Crystal & Space group & Case & Theory & Band gap in RPBE [eV] \\
\hline
B3 K3 N3 Na1 & P3, #143 & compare: mixture & RPBE & 0.00 \\
AcCl3 & P63/m & compare: elements & RPBE & 5.19 \\
magnesium gallium germanide (MgGa₃Ge) & P4/nmm, #129 & compare: mixture & RPBE & 0.00 \\
Ru-Cu-Al compound RuCu₄Al₇ & R3̄m, #166 & compare: mixture & RPBE & 0.00 \\
Zr₂AlC MAX phase & - & compare: mixture & RPBE & 0.00 \\
Sr-Pd-Zn compound SrPd₂Zn₂ & I4/mmm, #139 & compare: mixture & RPBE & 0.00 \\
Co2CrO6 & C2/m & compare: mixture & RPBE & 0.00 \\